Computed values

DFT (r2SCAN) run on Ga-on-Hf substitutional defect near the amorphous HfO2/amorphous In3GaZn2O8 heterointerface, 5.8 Å into the amorphous HfO2 from interface 1, at a site bonded to 6 O (remark: one site in one model; a metastable level in HSE06; involves a charge at which the stack's own anions bond to each other; the same calculation in HSE06 missed its lab check) finished: thermodynamic charge-state transition energy (+1/0) measured from the valence band top of amorphous In3GaZn2O8 = 0.30 eV